Simulation summary

formula, space group, system, functional, remark, result, observed
triclinic TiNbTa8Mo2, "P-1, triclinic", -, HSE06, -, atomic volume 17.5 A^3/atom, -
trigonal Hf2Zr2TaS10, "P-3m1, trigonal", "H_{i}^{0}, pure-element reservoirs, 45-atom supercell", MS1, doubtful: it includes the strain energy of another functional's geometry, energy of formation 0.92 eV, -
monoclinic CsKO, "C2/m, monoclinic", "K_{i}^{0}, periodic cell with 36 atoms", LDA, doubtful, total spin magnetic moment of the cell 0.001 μB; maximum spin magnetic moment on a single atom 0.000 μB, -
CaPd2Ag4, I4/mmm, "neutral Ag interstitial, 28-atom cell", r2SCAN, -, displacement d_max of the most displaced host atom 1.109 Å, -
rhombohedral LaY4Al2, "R-3m, rhombohedral", "(10-11) surface, thickness t = 4.5 Å", r2SCAN, -, mean nearest-neighbour (NN) spacing 3.010 Å; slab thickness between the outermost nuclei 3.866 Å; minimum atomic pair distance r_min 2.939 Å, -
NiIn2, Fddd, "(010) surface, 11.7 Å film", r2SCAN, -, work function Φ 4.08 eV, -
hexagonal NbRuGe, "P-6m2, hexagonal", "(11-20) surface, thickness t = 4.2 Å", PBEsol, -, calculated energy band gap 0.00 eV, -
Ta2Nb7, C2/m, -, r2SCAN, -, unit-cell parameter a 13.67 Å; lattice constant b 4.676 Å; unit-cell parameter c 5.462 Å, -
triclinic Cd4FeOTeSe3, "P1, triclinic", -, r2SCAN, -, magnetic moment 0.40 μ_B/atom, -
brookite titanium dioxide, -, "(010) surface, thickness t = 13.8 Å", PBEsol, -, ionisation energy 7.78 eV, TiO2 (phase not stated): ionisation energy 7.3 eV
tetragonal Fe4Pt2Pd2GaSi2Ge, "I4mm, tetragonal", -, PBEsol, -, density of electronic states g(E) within roughly 0.4 eV on either side of the Fermi level 0.644 states/eV per atom; spin polarization P close to the Fermi level -61.65 %; maximum spin magnetic moment on a single atom 1.998 μB; ΔE_mix vs. P4mm Fe2PtPdSiGe and P4mm Fe2PtPdGaSi -0.549 meV per atom, -
monoclinic Mg3Pb12Te2S10Se3, "Cm, monoclinic", short dopant–dopant distance, r²SCAN+SOC, doubtful: it includes the strain energy of another functional's geometry, defect pairing energy (negative when pairing is favourable) -0.011 eV, -
SrYF5, C2/c, "Br substituting for F (2-fold site), 1 in 20", SevenNet-l3i5 (machine-learned potential), -, ΔE_sub 3.68 eV, -
monoclinic TlAlI4, "P21/c, monoclinic", "V_{I}^{0} (site 1 of 4), pure-element reservoirs, 24-atom supercell", HSE06, -, energy of formation 2.73 eV, -
chalcopyrite CdGeP2, I-42d, -, PBEsol, -, compression modulus 75 GPa, -
tetragonal Gd2CoAl4Ge2, "I4/mmm, tetragonal", "(101) surface, thickness t = 8.0 Å", r2SCAN, -, density of electronic states g(E) within roughly 0.2 eV on either side of the Fermi level 0.317 states/eV per atom; spin polarization P close to the Fermi level 13.53 %; maximum spin magnetic moment on a single atom 7.308 μB, -
IrNi6CuAg4, Imm2, -, PBEsol, -, average distance d_avg from Ag to the 12 nearest atoms 2.640 Å, -
orthorhombic TaPt, "Pmma, orthorhombic", "(100) surface, thickness t = 16.1 Å", r2SCAN, -, mean nearest-neighbour (NN) spacing 2.778 Å; slab thickness between the outermost nuclei 13.84 Å; minimum atomic pair distance r_min 2.750 Å, -
Mg3La4Co2, P2/m, "(110) surface, 9.9 Å film", HSE03, -, calculated energy band gap 0.00 eV, -
tetragonal V2CoPd, "P4/mmm, tetragonal", "(110) surface, thickness t = 3.7 Å", WC, doubtful: it includes the strain energy of another functional's geometry, specific surface energy 2.75 J/m2, -
pyrite-type lithium superoxide, -, "(001) surface, thickness t = 12.0 Å", r2SCAN, -, density of electronic states g(E) within roughly 0.2 eV on either side of the Fermi level 0.360 states/eV per atom, -
hexagonal CaAuAl, "P-62m, hexagonal", -, PET-OMAD-S (machine-learned potential), -, lowest Γ-point phonon frequency excluding acoustic modes (imaginary reported as negative) 62.37 cm⁻¹, -
monoclinic CaMg5Sn6, "C2/m, monoclinic", -, r2SCAN, -, atomic volume 24.2 A^3/atom, -
rhombohedral Mg2Cd3Te5, "R3m, rhombohedral", "(11-20) surface, thickness t = 6.9 Å", r2SCAN, -, mean nearest-neighbour (NN) spacing 2.767 Å; slab thickness between the outermost nuclei 5.024 Å; minimum atomic pair distance r_min 2.729 Å, -